formula & symmetry & theory & E$_{form}$(RPA) normalised by the number of O atoms [eV] \\
\hline
Ruddlesden-Popper distrontium titanate & I4/mmm & derived from the RPA on formation and cohesion (on PBEsol's orbitals) & -5.73 \\
Sr2ZrO4 & Cmce & derived from the RPA on formation and cohesion (on PBEsol's orbitals) & -5.87 \\
orthorhombic-I ZrO2 & Pbca & derived from the RPA on formation and cohesion (on PBEsol's orbitals) & -5.44 \\